We ran r²SCAN on Be2BO3I [R-3c] and found that its incompressibility K is 78.1 GPa.